With DFT-r2SCAN, we obtain for BeBiF6K (space group P21/m, No. 11) an average volume per atom of 14 A^3/atom.
Calculations on Bi11Co2O20 (space group P1, No. 1) with r2SCAN+U yield an average volume per atom of 16 A^3/atom.